At the DFT (r2SCAN) level, In_Al substitutional defect at a 30° Shockley partial with As core in aluminium arsenide (F4̄3m) (Burgers vector 1/6⟨112⟩, line along ⟨110⟩, glide plane (111), core structure: glide set, with its core atoms paired along the line, one defect per 16.1 Å of line) shows an In nearest-neighbour distance at the dislocation core (q = 0) of 2.59 Å, a Löwdin atomic charge of In at the dislocation core (defect charge state 0) of 0.30 e, a distance r from the core center, most stable site, charge state 0 of 3.3 Å and an excess Voronoi cell volume in the defect-free core at its preferred segregation site (charge state 0) of 5.1 %.